Calculated properties

compound; system; functional; remark; result
an adatom of Si on free-standing monolayer 2H-WS2; -; rev-vdW-DF2; not checked against measurements; binding energy of the free neutral atom to the sheet (positive if bound) 1.33 eV
gallium(III) nitride; B replacing Ga paired with a Ga vacancy, charge -1, spin 1, about C1 symmetry, nucleus: Ga with 4 N at 1.93 to 2.00 Å, 2.0 Å from the atom with the most spin; HSE; the isotropic part lacks core polarization; "smallest-magnitude principal value of the ⁶⁹Ga hyperfine tensor -44.6 MHz; middle principal value of A(⁶⁹Ga) by magnitude -47.7 MHz; gallium-69 hyperfine parameter along the principal axis of strongest coupling -50.5 MHz"
beta-silicon nitride; Ti in an interstitial position, net spin 2 μB at charge +2 and 3 μB at charge +1; HISS; such values missed their lab check; "Eem^vert (e⁻ capture, initial q = +2) 2.72 eV; E_abs for electron photoemission to the conduction band from q = +1 (vertical) 3.80 eV; photon energy of vertical emission on hole capture at charge +1, if radiative 2.82 eV; vertical photoionisation energy for hole release from charge state +2 3.91 eV"
Al2O3 (amorphous, 7.2 OH/nm²) with the adsorbate from O-H* + Ru(PhEt)(Et-chd) → O-Ru(PhEt)(Et-chd·H)*; reaction Ru(PhEt)(Et-chd·H)* + H2 → RuH(PhEt)(Et-chd·H)* + H* (with that H on an atom that held the fragment), 1.11 nm² cell, gas at 10 Pa; transition-state theory on ωB97M-V//r²SCAN+rVV10; "not checked against measurements; a lower path may exist; one patch of a glass that a learned potential made; the adsorbed and transition states count from slightly different forms of the surface; the reference surface relaxed to a lower form; the slab has a lower form; the surface rearranged as it relaxed; with estimated vibrations"; log10 of the rate constant from the adsorbed state in s⁻¹ at 250 °C 3.5